Calculated properties

| Compound | Space group | Case | Theory | Result |
|---|---|---|---|---|
| ZrRh4Zn2Ga | P4/mmm | (100) surface, ending in ZrRh2Zn over Rh2ZnGa | DFT (r2SCAN) | work function Φ 4.38 eV |
| Y3Ni13B2 | P6/mmm | neutral Y vacancy, site 1a at 0 0 0, Y-rich | DFT (r2SCAN) | formation energy without structural relaxation 4.13 eV; change in total magnetization 0.0 μ_B |
| ordered In$_{1.5}$Ga$_{0.5}$O$_3$ | R$\bar{3}$ | magnesium-on-gallium substitution (Mg$_\text{Ga}$), position 3a, x/a = 0, y/b = 0, z/c = 0 | r2SCAN with HSE06 band edges | spectral width of the emission at room temperature (e⁻ capture, initial q = 0) 0.54 eV |
| DyCu₄Au(110) | F4̄3m, No. 216 | terminated by half a layer of Cu over DyCu₂Au | DFT (r2SCAN) | mean of the two principal surface stresses (tension positive) 1.3 N/m |